Formula & Space group & Method & Remark & Energy relative to the composition-weighted average of MgPb$_4$S$_5$ and MgPb$_4$Se$_5$ in their Immm forms [meV atom⁻¹] \\
\hline
MgPb$_4$Se$_4$S & Immm & PBE0 & doubtful: it includes the strain energy of another functional's geometry & 1.579 \\